| formula | system | method | remark | result |
|---|---|---|---|---|
| missing O atom near the interface of amorphous HfO2 with amorphous InGaZn4O7 | 0.9 Å from interface 2 in a-InGaZn4O7, coordinated by 1 Hf, 1 In and 2 Zn, E_F at the a-InGaZn4O7 VBM, chemical potential referenced to O2 molecules | DFT (r2SCAN) | one site in one model; not checked against measurements | formation energy of the +1 charge state 2.92 eV; formation energy of the 0 charge state 3.80 eV |
| a-HfO2 surface, F surface density 6.7 nm⁻² | reaction Hf(HCOO)2* + 2 F* → Hf vacancy + HfF2(HCOO)2(g) at a top Hf atom (originally bonded to 5 F and 1 O), surface area of 1.19 nm² per cell | rev-vdW-DF2//r2SCAN+rVV10 | not checked against measurements; one patch of a glass that a learned potential made; the surface is metastable, as it has a lower form | ΔE_des of the etch product 4.44 eV |